the TiNb3Ga2 (100) surface [Cmmm, no. 65] (10.7 Å film) was studied in DFT (PBEsol), where its surface energy per unit area equals 2.28 J/m². Zr3GeO8 [P-43m] was studied in SCAN (remark: doubtful: it includes the strain energy of another functional's geometry), where its formation energy equals -3.36 eV per atom. Within SCAN+rVV10, the Mg2RhSi (10-10) surface [P6_3/mmc, no. 194] (10.8 Å film) (remark: doubtful) is found to have a DOS within ~0.2 eV of EF of 0.380 states/eV per atom. Within HSE06+SOC, a neutral Al-site vacancy in Na3AlAs2 [Ibam, no. 72] (48-atom cell) is found to have a net spin magnetic moment per cell of 2.96 μ_B, a largest atomic spin magnetic moment of 0.303 μ_B and a highest atom-resolved orbital moment mL in absolute value of 0.003 μ_B. The (100) surface of Mg3S2Se [Immm] (9.3 Å film) was studied in WC, where its ionization energy equals 4.93 eV. The (010) surface of AcCN2F [P21/m] (10.3 Å film) was studied in DFT (r2SCAN), where its ionization energy equals 4.62 eV. A freestanding sheet of Sb2SeTe2 was studied in DFT (r2SCAN), where its ionization energy equals 5.31 eV. Ni substituting for Mn (site 2 of 2) in Mn6GaGe [P-6m2, no. 187] (1 in 18) was studied in DFT (PBEsol) (remark: doubtful: the cells may be in different spin or electronic states, so their differences needn't come from the stated change), where its DOS within ~0.4 eV of EF equals 1.118 states/eV per atom, its spin polarization near the Fermi level equals 26.35 %, its net spin magnetic moment per cell equals 18.89 μ_B and its largest atomic spin magnetic moment equals 2.158 μ_B. Within hybrid DFT (HSE06), Sb substituting for Ta in TaMoSi2C4 [P3m1, no. 156] (1 in 4) is found to have a DOS within ~0.4 eV of EF of 0.237 states/eV per atom. Within rVV10, a neutral Nb-site vacancy in 2H-NbTe2 (24-atom cell) is found to have a DOS within ~0.4 eV of EF of 0.698 states/eV per atom. Within DFT (r2SCAN), Pb substituting for Ba (8-fold site) in Ba2Sc2O5 [P4/mmm, no. 123] (1 in 8) is found to have a calculated largest Eg near the Fermi energy of 2.203 eV and a calculated highest occupied to lowest unoccupied eigenvalue gap of 2.203 eV. Within MACE-MPA-0 (machine-learned potential), Zr2TiN3 [P-62c] is found to have an average volume per atom of 12.3 A^3/atom. Within DFT (r2SCAN), the MgVO3 (110) surface [Cmcm, no. 63] (4.7 Å film) is found to have an electron affinity χ of 3.15 eV. A neutral Hf-site vacancy (10-fold site) in Hf3P [Cmcm, no. 63] (24-atom cell) was studied in DFT (r2SCAN), where its average outward movement of the atoms coordinating the defect site equals -0.017 Å and its max. displacement of host atoms equals 0.104 Å. the ordered Mg0.5Cd0.25Zn0.25Te (11-20) surface [R3m, no. 160] (11.2 Å film) was studied in HISS, where its ionization energy equals 6.26 eV. the LaIr2In2 (100) surface [I4/mmm, no. 139] (8.6 Å film) was studied in hybrid DFT (HSE06) (remark: doubtful: it includes the strain energy of another functional's geometry), where its surface energy per unit area equals 1.10 J/m². Within hybrid DFT (HSE06), Br substituting for S (site 2 of 3) in wurtzite-stannite MgCu2SiS4 (1 in 16) is found to have an a-axis lattice constant of 7.560 Å, a cell parameter along the b axis of 6.476 Å, a cell length c of 6.352 Å, a ⟨dNN⟩ (dopant site, 4-fold coordination) of 2.615 Å and a change in average atomic volume of 2.449 %. Ti2CoZn [P4/mmm, no. 123] was studied in DFT (r2SCAN), where its average volume per atom equals 14.0 A^3/atom. A neutral Ti-site vacancy (next to 12 Co, 3 Nb and 1 Ti) in Ti3NbCo8 [Cm, no. 8] (36-atom cell, from the pure elements) was studied in SOGGA11 (remark: doubtful: it includes the strain energy of another functional's geometry), where its formation enthalpy equals 1.60 eV. the La4YCu5 (110) surface [P4/mmm, no. 123] (7.5 Å film) was studied in HSEsol, where its calculated bandgap energy equals 0.00 eV. Within vdW-DF3-opt1, a neutral Sn-on-S antisite defect in ordered Sn0.5Ge0.5S0.5Se1.5 [C2/m, no. 12] (24-atom cell, from the pure elements) (remark: doubtful: it includes the strain energy of another functional's geometry) is found to have a formation enthalpy of 0.29 eV. SbSeCl [C2/m, no. 12] was studied in r²SCAN+D3(BJ), where its harmonic average of the effective mass of holes over crystal directions equals 0.546 m_0. Within hybrid DFT (HSE06), Ir substituting for Al (site 3 of 3) in WAl5 [P6_322, no. 182] (1 in 30) is found to have a DOS within ~0.4 eV of EF of 0.194 states/eV per atom. A neutral C interstitial in CrFeIr2 [Pmm2] (32-atom cell) was studied in DFT (r2SCAN) (remark: doubtful), where its max. displacement of host atoms equals 0.195 Å. U4SbPN4 [Cmmm] was studied in DFT (PBEsol), where its net magnetization equals 0.60 μB per atom. MgAuSb [I-4m2, no. 119] (under -2% of biaxial strain in the (001) plane) was studied in OFR2, where its DOS within ~0.4 eV of EF equals 0.157 states/eV per atom. Cd2SnGeAs4 [P-42m] was studied in DFT (PBEsol), where its DOS within ~0.4 eV of EF equals 0.199 states/eV per atom and its enthalpy of mixing ΔH_mix from the P-4m2 end members CdGeAs2 and CdSnAs2 equals 1.823 meV per atom. the Fe4B3 (001) surface [C2/c, no. 15] (11.1 Å film) was studied in DFT (LDA), where its work function equals 4.67 eV. Within DFT (LDA), the ordered PbSe0.75Te0.25 (100) surface [Imm2, no. 44] (15.5 Å film) (remark: doubtful: it includes the strain energy of another functional's geometry) is found to have a surface energy per unit area of 0.24 J/m². Pd11In5 [P2/m] was studied in optB88-vdW, where its DOS within ~0.4 eV of EF equals 0.403 states/eV per atom. the Ba4CaZn (110) surface [P4/mmm, no. 123] (8.7 Å film) was studied in DFT (r2SCAN), where its mean nearest-neighbor separation equals 3.766 Å, its slab thickness d between the centres of the outermost atoms equals 6.442 Å and its minimum nearest-neighbour distance equals 3.352 Å. Within DFT (PBEsol), the Gd2B3C2 (010) surface [Cmmm, no. 65] (20.5 Å film) is found to have a surface energy per unit area of 3.39 J/m².